r2SCAN predicts that an Al substitutional on Cu in cubic perovskite potassium copper fluoride (1 in 7) has a density of states within about 0.4 eV of the Fermi level of 0.285 states/eV per atom.

r²SCANh predicts that CoMg7Ge6O21 (No. 1) (far pair) has a computed gap between filled and empty levels of 2.511 eV, a net spin moment of the cell of 2 μB and a largest spin moment on one atom of 1.100 μB.

PET-MAD-S 1.6 (machine-learned potential) gives Ge substituting for C (site 2 of 5) in Zr2Ta2MoC5 (Imm2) (1 in 15) a substitution energy of 2.12 eV.

HSE06 gives the (110) FeB-type zirconium monosilicide surface (5.0 Å film) (remark: doubtful) a work function of 4.14 eV.

HSE06 predicts that the (110) surface of SrSbS2I (P21/m) (4.2 Å film) has an electron affinity of 3.40 eV.

PBEsol predicts that Cu2UAs2 (No. 164) has a density of states within about 0.4 eV of the Fermi level of 1.022 states/eV per atom, a spin polarisation near the Fermi level of 91.05 % and a largest spin moment on one atom of 1.831 μB.

rVV10 gives a sheet of ThBrCl (P21/m) (2 layers) a cleavage energy of 0.32 J/m2.

r2SCAN gives the (100) MoHf2Si2 surface (No. 127) (6.6 Å film) a computed band gap of 0.00 eV.

r2SCAN gives a neutral Ag-on-Sn antisite in Ag7Sn (Fm-3m) (32-atom cell, Ag-rich) a defect formation energy of 0.03 eV.

r²SCAN+rVV10 gives Al4In4Se3S5 (No. 6) a mean distance from S to its nearest neighbour of 2.227 Å and a mean distance from Se to its nearest neighbour of 2.378 Å.

PBEsol predicts that a neutral Hf vacancy (site 1 of 2) in Hf4ZnC2Sb (P-6m2) (32-atom cell, from the pure elements) has a defect formation energy of 3.91 eV.

PBEsol predicts that Cu substituting for Fe in ScFeSi (P4/nmm) (1 in 8) has a substitution energy of 0.47 eV.

r²SCAN+D3(BJ)-ATM predicts that a P substitutional on Se in PdFr2Se2 (No. 71) (1 in 14) has a net spin moment of the cell of 1 μB and a largest spin moment on one atom of 0.333 μB.

PBEsol gives Al2Ag2S3Te (No. 5) an energy of formation of -0.62 eV/atom.

PBEsol+D3 predicts that a Cl substitutional on Te in a sheet of Si2Te (1 in 8) has a computed gap between filled and empty levels of 0.000 eV.

SG4 gives IrV5 (No. 65) a density of states within about 0.2 eV of the Fermi level of 0.787 states/eV per atom.

PET-OMAD-S+D3(BJ) (machine-learned potential) predicts that digallium pentatelluride (Ga2Te5) (No. 12) has an energy of formation of -0.18 eV/atom.

MGGAC predicts that the (110) AgYCa2 surface (No. 99) (7.7 Å film) (remark: doubtful) has a density of states within about 0.2 eV of the Fermi level of 0.916 states/eV per atom.

rVV10 gives a sheet of MnCoSe2 (P-4m2) (1 layer) (remark: doubtful) a net moment of 0.32 μB/atom.

r2SCAN gives the (001) SnCr4S8 surface (No. 216) (15.0 Å film) a net moment of 0.92 μB/atom.

MS-B86bl predicts that GaAlFeTa6 (No. 174) (remark: doubtful: the cell and its end members may not have kept one structure) has an energy of mixing from Ta6FeAl2 and Ta6FeGa2 in the P-62m structure of 0.465 meV/atom.

mBEEF gives the (110) ZrY2As3 surface (No. 139) (11.2 Å film) a density of states within about 0.2 eV of the Fermi level of 0.282 states/eV per atom.

r2SCAN gives a neutral Ru vacancy defect in Ga3RuSr2 (No. 194) (36-atom cell) a mean outward shift of the defect site's first shell of neighbours of 0.104 Å and a largest shift of a host atom of 0.117 Å.

AM05 gives Ba3Hf2MnO9 (P-3m1) a largest spin moment on one atom of 2.582 μB.